At the rev-vdW-DF2 level, the reaction Rh(acac)3* → Rh(CH3C(O)CHC(CH2)O)(acac)2* + H* on Rh(211) precovered with 5.6 O per nm² (1.78 nm² cell, acac: acetylacetonate) (remark: this method missed its lab check on clean surfaces' barriers) shows an activation barrier from the adsorbed reactant of 0.53 eV and an energy of the transition state less that on the clean surface, both relative to the gas of 1.47 eV.